{"formula": "weberite Cd2O7Sb2", "xc": "r2SCAN meta-GGA", "density [g/cm³]": 7.03, "energy above competing phases [meV/atom]": 12, "cohesive energy [eV/atom]": 3.97}